Calculated properties

r2SCAN meta-GGA gives CuRuO3 in P-1 a mean atomic volume of 10.8 Å3/atom.

r2SCAN+U gives ZnNi₂ZrO₅ in P2₁/c, no. 14 a mean atomic volume of 10.7 Å3/atom.

r2SCAN+rVV10 predicts that NbO(SeO₃)F in P2₁2₁2₁, no. 19 has a mean atomic volume of 14.1 Å3/atom.

r2SCAN meta-GGA predicts that Be2B2O5 in C2 has a mean atomic volume of 6.8 Å3/atom.

r2SCAN meta-GGA gives Na₉Ni₇Al₁₂O₃₆ in Amm2, no. 38 a mean atomic volume of 10.4 Å3/atom.

r2SCAN+rVV10 gives BiRhRuO₆ in P2₁/c, no. 14 (NM calculation) a mean atomic volume of 11.6 Å3/atom.

r2SCAN+rVV10 gives MnSc₂HfSe₆ in P6₃/mcm, no. 193 a mean atomic volume of 23.7 Å3/atom.

r2SCAN meta-GGA predicts that BaSrGe₄ in P3̄m1, no. 164 has a mean atomic volume of 26.6 Å3/atom.